Calculated properties

We ran DD-PBE0 on HSE06 geometries on Hf on Zr's site next to Y on Zr's site in monoclinic ZrO2 in P21/c (charge +1, spin 1, about C1 symmetry, nucleus: Zr with 7 O at 2.09 to 2.18 Å, 2.18 Å from the atom with the most spin) (remark: the isotropic part is numerically unsure by about 3 MHz; the isotropic part lacks core polarization) and found that its isotropic ⁹¹Zr HFCC is 12.0 MHz.